Calculated properties

| Compound | Space group | Case | Theory | Density of states N(E) averaged over approximately EF ± 0.4 eV [states/eV per atom] |
|---|---|---|---|---|
| Sr2Pt3AgSn4 | P-4m2 | neutral Sn vacancy (site 3 of 3), 30-atom cell | HSE | 0.380 |
| Pt₃RhCa₂ | R3̄m | - | r2SCAN+D3(BJ) | 0.477 |